First-principles data

a-InGaZnO$_4$ containing one V_O (cooling rate = 3 K/ps), N = 168 atoms, sample 6; HSE06 + transition-state theory with r²SCAN prefactors (remark: a learned potential made the glass; not checked against measurements); trap-limited defect diffusivity at 100 °C as log10(D in cm²/s), E$_F$ at the CBM, trapping in charge state 0: -20.8; trap-limited defect diffusivity at 200 °C as log10(D in cm²/s), E$_F$ at the CBM, trapping in charge state 0: -16.7; trap-limited defect diffusivity at 300 °C as log10(D in cm²/s), E$_F$ at the CBM, trapping in charge state 0: -14.0; trap-limited defect diffusivity at 400 °C as log10(D in cm²/s), E$_F$ at the CBM, trapping in charge state 0: -12.2